Computed values

the Mn + Cu system (two neutral atoms in free space) (lowest electronic state found, spin-unrestricted) was studied in scalar-relativistic Hartree-Fock (remark: unlike r2SCAN's), where its net number of unpaired spins at a separation of 0.5 Å equals 4, its net number of unpaired spins at a separation of 0.6 Å equals 4, its net number of unpaired spins at a separation of 1.1 Å equals 4 and its net number of unpaired spins at a separation of 1.3 Å equals 6.